formula; space group; method; remark; formation energy [eV per atom]
tetragonal PbAu2Y2; P4_2/mnm, no. 136; hybrid DFT (HSE06); doubtful: it includes the strain energy of another functional's geometry; -0.9
monoclinic Sc2SeSTe; Cm, no. 8; TM; doubtful: it includes the strain energy of another functional's geometry; -1.6
MnFe8; I4/mmm; DFT (r2SCAN); doubtful: it includes the strain energy of another functional's geometry; 0.1
tetragonal Cd5STe4; I4/m, no. 87; MACE-MPA-0 (machine-learned potential); -; -0.3